{"formula": "IrO2 (iridium oxide)", "sg": "P42/mnm, #136", "xc": "optB88-vdW", "density of electronic states g(E) within roughly 0.2 eV on either side of the Fermi level [states/eV per atom]": 0.500, "Hill shear modulus [GPa]": 84.83, "Young's modulus (Voigt–Reuss–Hill average) [GPa]": 230.8, "elastic tensor component C11 [GPa]": 299.1, "elastic tensor component C12 [GPa]": 271.6, "elastic tensor component C13 [GPa]": 195.9}
{"formula": "LaB12Pb", "sg": "P4/mmm, #123", "xc": "LDA", "average volume per atom [A^3/atom]": 10.1}
{"formula": "In4ScAlAs5N", "sg": "P3m1, #156", "xc": "HSE06", "calculated lowest direct bandgap [eV]": 0.209}
{"formula": "ZrMoN2", "sg": "P-6m2", "case": "+1% uniaxial strain along [1-100]", "xc": "PBE", "density of electronic states g(E) within roughly 0.2 eV on either side of the Fermi level [states/eV per atom]": 0.533, "average Fermi velocity [10⁵ m/s]": 2.597, "strain energy Es [meV per atom]": 1.147, "uniaxial normal stress (compression negative) [GPa]": 3.155}